Compound; Functional; Remark; ΔH_rxn(298 K) [eV]
conversion of one MoF6(g) with 3 CH3CH2OH(g) to Mo(s), releasing 3 CH3CHO(g) and 6 HF(g); ωB97M-V with measured sublimation enthalpies; this method missed its lab check; 1.65